Calculated properties

r²SCAN gives K2Sn2O5 (#12) a ⟨dNN⟩ (Sn site, 5-fold coordination) of 2.033 angstrom. PBEsol gives Sn6S5 (#12) a ⟨dNN⟩ (Sn site, 5-fold coordination) of 2.861 angstrom.